| Crystal | Symmetry | Method | Remark | ACFDT-RPA formation energy [eV/atom] |
|---|---|---|---|---|
| Sc2AsSe | R-3m | the RPA on formation and cohesion (on r²SCAN's orbitals) | from grey As | -1.67 |